Simulation summary

4H-silicon carbide, Tiᵢ, 4H polytype, charge +1, spin 3/2, about C3v symmetry, nucleus: Si with 4 C at 1.88 to 1.89 Å, 3.68 Å from the atom with the most spin, mean of 3 alike
functional: r2SCAN on HSE06 geometries
Voronoi atomic spin population ρ: 0.015 electrons

silicon-I, Hᵢ-Oᵢ pair, charge 0, spin 1/2, about Cs symmetry, nucleus: Si with 1 O at 1.65 Å and 3 Si at 2.33 to 2.35 Å, 4.47 Å from the atom with the most spin
functional: HSE06
remark: this charge is never the stable one; probably depends on the cell's size
Voronoi atomic spin population ρ: 0.010 electrons
s-orbital spin population in the atom's PAW sphere: 0.002 electrons
PAW-sphere p spin population of the atom: 0.001 electrons

beta-Si3N4 (space group P63/m), P on Si's site, charge 0, spin 1/2, about C1 symmetry, nucleus: Si with 4 N at 1.72 to 1.74 Å, 3.13 Å from the atom with the most spin
functional: r2SCAN on HSE06 geometries
remark: this charge is never the stable one
Voronoi atomic spin population ρ: 0.030 electrons

monoclinic hafnia (space group P2₁/c), F_O-Fᵢ pair, charge +1, spin 1/2, on the O site with 3 Hf at a mean 2.08 Å, about C1 symmetry, nucleus: F with 3 Hf at 2.15 to 2.43 Å and 1 F at 2.29 Å, part of the defect, 3.69 Å from the atom with the most spin
functional: HSE06
remark: a lower, rearranged state exists
Voronoi atomic spin population ρ: 0.000 electrons

α-quartz silicon dioxide (space group P3₂21), C_Si-C_Si pair, charge +1, spin 1/2, about C1 symmetry, nucleus: Si with 4 O at 1.60 to 1.66 Å, 1.66 Å from the atom with the most spin
functional: DD-PBE0 on HSE06 geometries
Voronoi atomic spin population ρ: 0.000 electrons